compound  space group  system  theory  remark  result
free-standing 2H-MoSe2 monolayer with H at the Se site  -  -  HSE  a lower bound, as the guest's own compounds aren't counted; not checked against measurements  formation energy when neutral (Mo-rich, with H from H2 gas) 1.21 eV; formation energy when neutral (Se-rich, with H from H2 gas) 2.37 eV
monoclinic HfO2  P2_1/c  nearest-neighbor F_O–In_Hf pair, charge 0, on the O site with 3 Hf at 2.04 to 2.14 Å  r²SCAN  such values missed their lab check  initial-state O 1s binding-energy shift from the perfect crystal (mean over 2 atoms 2.1 Å from the defect's centre) -0.03 eV; initial-state O 1s binding-energy shift from the perfect crystal (one atom 2.2 Å from the defect's centre) -0.18 eV; initial-state O 1s binding-energy shift from the perfect crystal (one atom 2.4 Å from the defect's centre) -0.07 eV; initial-state O 1s binding-energy shift from the perfect crystal (one atom 3.1 Å from the defect's centre) 0.05 eV; initial-state O 1s binding-energy shift from the perfect crystal (one atom 3.2 Å from the defect's centre, the lower in value of 2 sorts there) -0.27 eV; initial-state O 1s binding-energy shift from the perfect crystal (one atom 3.2 Å from the defect's centre, the higher in value of 2 sorts there) 0.03 eV
InGaZnO4 in the amorphous state  -  Ga atom (bonded to 4 O; 3.35 Å from the defect) at interstitial H (charge -1; as H on metal; nearest metals Zn at 1.6 Å, Zn at 1.8 Å, Ga at 2.6 Å, Zn at 2.7 Å and In at 3.2 Å)  r²SCAN  not checked against measurements; a learned potential made the glass; usually not the lowest form at this charge; without the cell's charged background, about 0.2 eV higher per unit of positive charge; with the core hole its sign may differ  initial-state Ga 1s binding-energy shift (relative to its element's mean in the defect-free film) 0.03 eV; initial-state Ga 1s binding-energy shift (relative to the same atom without the defect) 0.01 eV
wurtzite AlN  -  nearest-neighbor C_N–V_Al pair, in its lowest form at each charge  HSE  the pair may not be bound; not checked against measurements  lowest principal value of the elastic dipole (positive if it expands the crystal) (charge -3, Fermi level at the valence band top) -7.9 eV; middle principal value of the elastic dipole (positive if it expands the crystal) (charge -3, Fermi level at the valence band top) 23.0 eV; highest principal value of the elastic dipole (positive if it expands the crystal) (charge -3, Fermi level at the valence band top) 27.9 eV